PdSe2 (space group P2_1/c); LDA (remark: doubtful: it relaxed to a cell whose proportions differ from the given one's by over 8%); calculated band gap Eg 0.00 eV [observed: PdSe2 (distorted pyrite-type orthorhombic, Pbca): band gap 0.4 eV]
Cu2GeMg4Sn (space group P-6m2); GGA-PBEsol; lowest zone-centre optic mode frequency (negative when imaginary) 31.87 cm⁻¹